Ca2PdAu3In2 in No. 156
functional: rev-vdW-DF2
theoretical band-gap energy: 0.0 eV

LiYRhSb in F-43m
functional: SevenNet-0 (machine-learned potential)
remark: without LO-TO splitting
highest Γ-point phonon frequency: 325 cm-1

La4SbP2S in No. 10
functional: PBEsol
remark: without LO-TO splitting
highest Γ-point phonon frequency: 256 cm-1

C16H11BrO in No. 14, at 3 GPa
functional: r2SCAN-L
remark: doubtful
conduction-band effective mass: 5.68 m0

Co2PtCu4 in No. 1
functional: PBEsol+DMFT
maximum PM-phase persistent d-shell moment: 1.317 μB
max. d-shell μ_inst: 1.744 μB
mass enhancement m*/m: 3.657

zinc-blende InSb in F-43m, +0.8% biaxial strain in the (110) plane
functional: HSE06
theoretical minimum direct band gap: 0.230 eV
measured: unstrained InSb (sphalerite, F-43m): band gap = 0.18 eV (at Γ)

LaBiS in No. 129, -2.4% biaxial strain in the (001) plane, other dimensions held
functional: r²SCAN
average distance from each atom to its closest neighbor: 2.915 angstrom
shortest bond length from Bi to its first coordination sphere: 2.966 angstrom
first-shell Bi bond distance (max.): 2.966 angstrom

Mo3Mn5 in No. 123
functional: PBEsol
net magnetic moment μ: 0.6 Bohr magnetons per atom

antifluorite magnesium germanide in No. 225, -1% biaxial strain in the (111) plane
functional: PBEsol
remark: doubtful: the gap is so narrow that the bands may be crossed or inverted
theoretical band-gap energy: 0.0 eV
measured: unstrained Mg2Ge (Fm-3m): band gap = 0.55 eV (polycrystal, thermal gap, extrapolated to 0 K)

Sn5Ge3O8 in P4mm, +0.75% biaxial strain in the (001) plane
functional: LDA
remark: doubtful: the gap is so narrow that the bands may be inverted
conduction-band effective mass: 0.25 m0

Hf3Pt2FeAl3 in No. 189
functional: PBEsol
net magnetic moment μ: 0.1 Bohr magnetons per atom

LaSiTe3 in P-31m
functional: revM06
theoretical minimum direct band gap: 3.123 eV